First-principles data

At the DFT (r2SCAN) level, hexagonal ReCuN$_2$ (No. 194) (NSP calculation) shows a density of 10.79 g/cm³ and a cohesive energy of 5.42 eV/atom.
According to DFT (r2SCAN), orthorhombic Ti$_2$AgK$_3$O$_6$ (No. 38) has a density of 3.78 g/cm³ and a cohesive energy of 4.98 eV/atom.
According to r2SCAN+rVV10, monoclinic Sn$_2$Tc$_6$Sb$_3$As$_9$ (No. 5) has a density of 8.61 g/cm³, an energy above competing phases of 2 meV/atom and a cohesive energy of 4.40 eV/atom.
At the DFT (r2SCAN) level, monoclinic In$_2$Ca$_3$N$_4$ (No. 15) shows a density of 4.78 g/cm³ and a cohesive energy of 3.98 eV/atom.